* clean Si0.5Ge0.5(001)-2×1, strained to the lattice of Si (−2.0%), reaction AsH3(g) → AsH2* + H* (dissociative adsorption) at the two atoms of one dimer (bare Si and bare Si), 2.36 nm² cell: HSE06-D3(BJ)//r²SCAN+rVV10 (remark: r2SCAN+rVV10 missed its lab check on barriers; one random arrangement of the alloy) transition-state energy relative to the adsorbed state 0.82 eV, relative energy of the transition state (zero = separated reactants) -0.45 eV, activation energy for the back reaction 2.05 eV
* silicon (100) surface, 2×1 dimer reconstruction, with one hydrogen atom on each dimer atom, reaction TiI4 → TiI3* + I* (opening one of the surface's Si-Si bonds), lateral cell area: 1.18 nm²: rev-vdW-DF2//r²SCAN+rVV10 (remark: r2SCAN+rVV10 missed its lab check on barriers) ΔE‡ (from the adsorbed state) 1.37 eV, ΔE_TS (vs. separated reactants) 0.91 eV
* hydroxylated α-cristobalite SiO2(101) with 4.9 single silanols per nm², reaction O-Si(SiCl3)Cl2* + H2O + H2O → O-Si(SiCl3)Cl(OH)* + HCl + H2O (co-reactant's ligand exchange; following O-H* + Si2Cl6 → O-Si(SiCl3)Cl2* + HCl; the grafted Si is bonded to one O of the surface; SiCl3 = trichlorosilyl), 1.63 nm² slab cell: HSE06-D3(BJ)//r²SCAN+rVV10 (remark: r2SCAN+rVV10 missed its lab check on barriers) transition-state energy relative to the adsorbed state 0.70 eV, relative energy of the transition state (zero = separated reactants) -0.45 eV, reverse activation energy from the adsorbed products 0.19 eV, overall activation energy, largest rise from any state to a later one, with desorption included 1.29 eV
* amorphous Al2O3 with 7.2 OH per nm², reaction C2H5O* + H2 → EtOH + H* at a full inhibitor layer of ethanol (bound by EtOH + OH* → C2H5O* + H2O; 5.4 per nm²), 1.11 nm² cell: HSE06-D3(BJ)//r²SCAN+rVV10 (remark: r2SCAN+rVV10 missed its lab check on layers' densities and losses; one patch of a glass that a learned potential made; the reference surface relaxed to a lower form; the slab has a lower form) ΔE‡ (from the adsorbed state) 1.50 eV, ΔE_TS (vs. separated reactants) 1.42 eV, reaction energy to the adsorbed products, relative to the separated reactants 1.29 eV, ΔE, separated reactants → separated products 1.91 eV, gaseous product desorption energy 0.62 eV
* HfO2(-111) (monoclinic, fluorinated surface, 18.3 F/nm²), ligand transfer F* + BCl3 → Cl* + BFCl2, which hands Cl to a top Hf atom (originally bonded to 5 F and 3 O; already with 2 Cl in place of as many F; already 2.8 Å from its original site), lateral cell area of 1.31 nm²: RPBE//r²SCAN+rVV10 (remark: r2SCAN+rVV10 missed its lab check on barriers; a higher saddle may lie on the way; other bonds change too; the starting surface has a lower form; the surface is metastable, as it has a lower form) ΔE‡ relative to the adsorbed state -0.17 eV, overall energy barrier, desorption included (largest energy rise from any state to any later state) 1.14 eV
* Al-adatom-stabilized clean AlN(000-1)-(2×2) surface, reaction H2O(g) → OH* + H* (dissociative adsorption; OH goes to the Al adatom and H to the N rest atom) at an adatom and the nearest rest atom (bare Al and bare N), 1.00 nm² slab cell: RPBE//r²SCAN+rVV10 (remark: r2SCAN+rVV10 missed its lab check on barriers) transition-state energy relative to the adsorbed state 0.05 eV, relative energy of the transition state (zero = separated reactants) -0.96 eV, activation energy for the back reaction 2.37 eV, max(E_j − E_i) over all states i and later states j of the reaction path 0.05 eV
* amorphous Si3N4 with 4.3 NH2 and 4.3 NH per nm², reaction N-H* + SiMe3(NMe2) → N-SiMe3* + HNMe2 (first ligand exchange), 1.16 nm² slab cell: ωB97M-V//r²SCAN+rVV10 (remark: r2SCAN+rVV10 missed its lab check on barriers; its edge-sharing tetrahedra may be unusually reactive; one patch of a glass that a learned potential made) transition-state energy relative to the adsorbed state 1.40 eV, relative energy of the transition state (zero = separated reactants) 0.66 eV, reverse activation energy from the adsorbed products 1.66 eV, overall activation energy, largest rise from any state to a later one, with desorption included 1.40 eV
* otherwise hydrogen-terminated Ge(001) 2x1 surface, reaction SiH2Cl* + H* → SiH2* + HCl(g) (elimination from an adsorbed fragment; the group's Cl leaves with the other site's H) at neighbouring atoms of two dimers in one row (Ge-SiH2Cl and Ge-H), 2.56 nm² slab cell: HSE06-D3(BJ)//r²SCAN+rVV10 with a ωB97M-V cluster correction (remark: not checked against measurements) activation energy from the start of the reaction path 2.90 eV